Simulation summary

Within r2SCAN, the (100) surface of Hf2WGa2 (space group P4/mbm) (d_slab = 6.9 Å) is found to have a calculated band gap of 0.00 eV.

SrZn2In (space group R3m) was studied in PBEsol, where its energy of formation equals -0.24 eV/atom.